Simulation summary

Calculations on bcc Mo Σ9 (114)[1-10] symmetric tilt grain boundary, N diffusion with DFT-r2SCAN (remark: this method missed its lab check) yield an interstitial N Em ∥ [1-10] of 1.31 eV and an interstitial N Em ∥ [22-1] of 2.92 eV.
Calculations on N diffusion along the Σ5 twist grain boundary on the (001) plane of fcc Cu with DFT-PBEsol (remark: the same calculation in r2SCAN missed its lab check; may depend on the cell's width) yield an interstitial N Em ∥ [310] of 0.49 eV and an interstitial N Em ∥ [-130] of 0.50 eV.